Computed values

Q: What does BEEF-vdW give for the point defect Ga(Si) in IrPtSi4 (space group Fddd) (site fraction 1/16)?
A: The density of states within about 0.4 eV of the Fermi energy is 0.249 states/eV per atom.

Task: estimate the HSE06 result for the point defect V(Zn)[0] (9-fold site) in Sr3Zn8Ga3 (space group P-1) (supercell of 28 atoms).
Answer: density of states within about 0.4 eV of the Fermi energy 0.342 states/eV per atom

Q: What does mBEEF give for WAu2 (space group Cmcm)?
A: The density of states within about 0.4 eV of the Fermi energy is 0.719 states/eV per atom.

Q: What does PBEsol give for a neutral Sb-on-Pd antisite (site 3 of 3) in La2Pd4Sb3As (space group P-4m2) (30-atom cell)?
A: The density of states within about 0.4 eV of the Fermi energy is 0.438 states/eV per atom.

Task: estimate the r²SCAN result for Sr2Pt4PdGa3 (space group P-4m2).
Answer: density of states within about 0.4 eV of the Fermi energy 0.426 states/eV per atom

Task: estimate the PBEsol result for Pd substituting for Nb in D022 NbAl3 (space group I4/mmm) (1 in 9).
Answer: density of states within about 0.4 eV of the Fermi energy 0.202 states/eV per atom

Q: What does HSEsol give for the point defect H(i)[0] in HfSnS2Te2 (space group P-3m1) (supercell of 24 atoms)?
A: The density of states within about 0.4 eV of the Fermi energy is 0.179 states/eV per atom.

Task: estimate the HSE06 result for RhCo3 (space group P63/mmc).
Answer: density of states within about 0.4 eV of the Fermi energy 0.438 states/eV per atom, spin polarisation near the Fermi level -52.28 % and highest spin magnetic moment among all atomic sites 2.186 Bohr magnetons

Q: What does r²SCAN give for the point defect V(P)[0] in Sr4SnP (space group P4/mmm) (supercell of 24 atoms)?
A: The density of states within about 0.4 eV of the Fermi energy is 0.460 states/eV per atom.

Q: What does r²SCAN give for a neutral Si vacancy (site 2 of 3) in PtCo7Si3Ge (space group Pm) (24-atom cell)?
A: The density of states within about 0.4 eV of the Fermi energy is 0.555 states/eV per atom, the spin polarisation near the Fermi level is -39.73 %, the net spin magnetisation per cell is 16.54 Bohr magnetons and the highest spin magnetic moment among all atomic sites is 1.748 Bohr magnetons.

Q: What does r²SCAN give for the point defect Y(i)[0] in Y3RhSi3 (space group P-1) (supercell of 28 atoms)?
A: The density of states within about 0.4 eV of the Fermi energy is 0.488 states/eV per atom.

Task: estimate the HSE06 result for La2Au4AgGa3 (space group C222).
Answer: density of states within about 0.4 eV of the Fermi energy 0.469 states/eV per atom

Q: What does PBEsol give for the point defect C(i)[0] in Hf3TaN4 (space group Pmm2) (supercell of 32 atoms)?
A: The density of states within about 0.4 eV of the Fermi energy is 0.281 states/eV per atom.

Task: estimate the rev-vdW-DF2 result for the point defect Sb(W) (site 2 of 2) in Nb2W2S7Te (space group P3m1) (site fraction 1/6).
Answer: density of states within about 0.4 eV of the Fermi energy 0.496 states/eV per atom

Task: estimate the OFR2 result for Sc substituting for Sn in L12 Pt3Sn (space group Pm-3m) (1 in 8).
Answer: density of states within about 0.4 eV of the Fermi energy 0.378 states/eV per atom

Task: estimate the LDA result for Cu substituting for Au (next to 10 Au and 2 Sn) in Au5Sn (space group R32) (1 in 20).
Answer: density of states within about 0.4 eV of the Fermi energy 0.285 states/eV per atom

Task: estimate the vdW-DF3-opt1 result for Zr6ON (space group P312).
Answer: density of states within about 0.4 eV of the Fermi energy 0.733 states/eV per atom and enthalpy of mixing ΔH_mix from the P-31c end members Zr3O and Zr3N -1.669 meV/atom

Q: What does OFR2 give for InSnSb (space group P3m1) (remark: doubtful)?
A: The density of states within about 0.4 eV of the Fermi energy is 0.478 states/eV per atom.

Q: What does HSE06 give for TiW7 (space group Im-3m)?
A: The density of states within about 0.4 eV of the Fermi energy is 0.362 states/eV per atom.

Q: What does HSE12s give for Fe5Pt4Ni4 (space group P-1)?
A: The density of states within about 0.4 eV of the Fermi energy is 0.291 states/eV per atom, the spin polarisation near the Fermi level is -25.84 % and the highest spin magnetic moment among all atomic sites is 3.650 Bohr magnetons.

Q: What does LDA give for the point defect V(C)[0] (site 1 of 4) in ordered Ge0.75Si0.25C (space group Pm) (supercell of 32 atoms)?
A: The density of states within about 0.4 eV of the Fermi energy is 0.275 states/eV per atom.

Task: estimate the r2SCAN+D3(BJ) result for La2Ir4CuAs3 (space group P-4m2).
Answer: density of states within about 0.4 eV of the Fermi energy 0.398 states/eV per atom

Q: What does vdW-DF2 give for Li substituting for Ga in FeCo5Ga2 (space group I4/mmm) (1 in 8)?
A: The density of states within about 0.4 eV of the Fermi energy is 0.899 states/eV per atom, the spin polarisation near the Fermi level is -51.39 %, the net spin magnetisation per cell is 35.67 Bohr magnetons and the highest spin magnetic moment among all atomic sites is 2.652 Bohr magnetons.

Q: What does LDA give for a neutral Al vacancy (next to 10 Al and 1 Mn) in MnCoAl12 (space group Amm2) (42-atom cell)?
A: The density of states within about 0.4 eV of the Fermi energy is 0.329 states/eV per atom.